Simulation summary

Q: What does r²SCAN+U give for Rb2CoI4 in P21/m?
A: The theoretical density is 3.91 g/cm^3 and the ΔE vs. competing phases is -42 meV atom⁻¹.
Measurements on it find a density of 4.02 g/cm³ (Sr2GeS4 type, single crystal, measured density).

Q: What does DFT (r2SCAN) give for monoclinic TaYbCa$_2$O$_6$ in P2$_1$/c?
A: The theoretical density is 6.86 g/cm^3, the ΔE vs. competing phases is -4 meV atom⁻¹ and the crystal binding energy relative to isolated atoms is 6.50 eV atom⁻¹.

Q: What does r²SCAN+U+rVV10 give for Co2SiO4 in Fd-3m?
A: The theoretical density is 5.19 g/cm^3 and the ΔE vs. competing phases is 14 meV atom⁻¹.
As measured, Co2SiO4 (Fd-3m) has a density of 5.174 g/cm³ (spinel, from X-ray cell).

Q: What does DFT (r2SCAN) give for monoclinic MnCoLi$_3$O$_5$ in C2/m?
A: The theoretical density is 4.42 g/cm^3, the ΔE vs. competing phases is 17 meV atom⁻¹ and the crystal binding energy relative to isolated atoms is 4.73 eV atom⁻¹.

Task: estimate the DFT (r2SCAN) result for orthorhombic ScCdKTe$_3$ in Cmcm.
Answer: theoretical density 4.85 g/cm^3, ΔE vs. competing phases 45 meV atom⁻¹ and crystal binding energy relative to isolated atoms 3.26 eV atom⁻¹

Q: What does DFT (r2SCAN) give for hexagonal Pt$_2$MgCa in P6$_3$/mmc?
A: The theoretical density is 9.69 g/cm^3, the ΔE vs. competing phases is 125 meV atom⁻¹, the crystal binding energy relative to isolated atoms is 4.62 eV atom⁻¹ and the DOS at E$_F$ is 0.30 per eV per atom.

Task: estimate the r²SCAN+rVV10 result for cubic RuCs$_2$Cl$_7$ in Fm$\bar{3}$m.
Answer: theoretical density 3.37 g/cm^3, crystal binding energy relative to isolated atoms 3.10 eV atom⁻¹ and DOS at E$_F$ 0.347 per eV per atom

Q: What does DFT (r2SCAN) give for Li3Ca2ZnN3 in P-6m2?
A: The theoretical density is 2.64 g/cm^3 and the crystal binding energy relative to isolated atoms is 3.29 eV atom⁻¹.